1. Sr4Ru2CoNiSi4 (C2): r2SCAN meta-GGA density 4.466 g cm⁻³, average nearest-neighbor distance ⟨d_NN⟩ 2.593 Å